{"compound": "C7H7NO3S", "space_group": "P-1", "method": "rVV10", "remark": "without LO-TO splitting", "highest zone-center phonon frequency [cm-1]": 3160}
{"compound": "tetragonal platinum(II) sulfide", "system": "(001) biaxial strain, ε = -1.5%", "method": "GFN1-xTB (tight binding)", "remark": "doubtful: it relaxed to a cell whose proportions differ from the given one's by over 8%; without LO-TO splitting", "highest zone-center phonon frequency [cm-1]": 366}